Computed values

Formula	Symmetry	Theory	Energy of formation [eV per atom]	measured
AlB2-type manganese diboride	-	DFT-r2SCAN	-0.3	formation enthalpy = -94.1 kJ/mol, or -0.325 eV/atom (hexagonal, 298.15 K)
EuGa2Se4	Fddd	HSEsol	-1.2	-